DFT results

crystal; symmetry; functional; shortest Sb–neighbor distance in the first coordination shell [Å]; longest Sb–X distance (X = first-shell neighbor) [Å]
AgF6S16Sb; #15; r²SCAN+D3(BJ); 1.891; 1.906
Al4AsGa4PSb6; #8; r2SCAN meta-GGA; 2.626; 2.680
AlGaIn8P6Sb4; #5; HSE06 hybrid DFT; 2.636; 2.773
In6N2P3Sb; #6; r2SCAN meta-GGA; 2.745; 2.770
AsIn3PSb; #6; r2SCAN meta-GGA; 2.774; 2.812